PBE0-D3(BJ)//ωB97X-D3(BJ) predicts that the gas-phase dissociative electron attachment e⁻ + NiI(NH2) → NiI⁻ + NH2 (remark: not checked against measurements; a ground state's spin is unsure) has a thermochemical onset at 0 K of 1.46 eV.
ωB97M-V//ωB97X-D3(BJ) gives the gas-phase dissociative ionization e⁻ + [LiI]2 → LiI⁺ + LiI + 2 e⁻ (remark: not checked against measurements) a thermochemical onset at 0 K of 10.05 eV.
r²SCAN-D4//ωB97X-D3(BJ) gives the electron-attachment-induced cleavage of vapor-phase OsO3F into neutral OsO3 and the atomic fluorine anion (remark: not checked against measurements) a thermochemical onset at 0 K of -0.19 eV.
PBE0-D3(BJ)//ωB97X-D3(BJ) gives the gas-phase dissociative electron attachment e⁻ + ZrCl4(CO) → ZrCl3(CO)⁻ + Cl (remark: not checked against measurements) a thermochemical onset at 0 K of 1.84 eV.